First-principles data

r2SCAN predicts that an Y(Sc) center in HfSc2N2 (R-3m) (1 of 14 replaced) has an a-axis length of 3.225 Å, a c lattice constant of 23.90 Å, a ⟨d⟩ from the doped site to its 3 NNs of 2.357 Å and a change in average atomic volume of 1.282 %.

HSE06 gives Bi2SrLi4 (R-3m) a computed minimum direct band gap of 1.276 eV and a harmonic average of the effective mass of holes over crystal directions of 0.207 m_0.